r2SCAN on HSE06 geometries gives Pd_Si in 4H-SiC (space group P63mc, no. 186) (4H polytype, charge +1, spin 1/2, on the hexagonal site of Si, about C3v symmetry, nucleus: Pd with 4 C at 2.02 to 2.09 Å, part of the defect, 2.09 Å from the atom with the most spin) (remark: transition-metal guests' couplings missed their lab check; the orbital term is left out, and may be large) a ¹⁰⁵Pd axial hyperfine constant b (with A∥ = a + 2b) of -30.9 MHz.